Simulation summary

hybrid DFT (HSE06) run on zinc-blende SiGe, C–vacancy complex (C_Si–V_Si), an ordered alloy, charge +1, spin 1/2, about Cs symmetry, nucleus: Ge with 1 C at 2.07 Å and 2 Si at 2.47 Å, with the most spin (remark: sensitive to the k-mesh; the isotropic part lacks core polarization) finished: isotropic ⁷³Ge hyperfine constant = -146 MHz, ⁷³Ge anisotropic hf coupling A_aniso (A∥ = A_iso + 2A_aniso) = -18.9 MHz
r²SCAN on HSE06 geometries run on alpha-germanium, N at a substitutional site (N_Ge), at the measured lattice, charge 0, spin 1/2, about C3v symmetry, nucleus: Ge with 4 Ge at 2.45 to 2.47 Å, 6.35 Å from the atom with the most spin, mean of 6 alike (remark: probably depends on the cell's size; sensitive to the k-mesh; the isotropic part lacks core polarization) finished: isotropic ⁷³Ge hyperfine constant = -11.8 MHz, ⁷³Ge anisotropic hf coupling A_aniso (A∥ = A_iso + 2A_aniso) = -0.38 MHz